Crystal	Symmetry	Functional	Remark	E_f [eV/atom]
La₅AgS₈	F-43m, cubic	optB86b-vdW	doubtful: it includes the strain energy of another functional's geometry	-1.98
Ba₅SrTe₂Se₄	C2/m, monoclinic	LDA	doubtful: it includes the strain energy of another functional's geometry	-1.97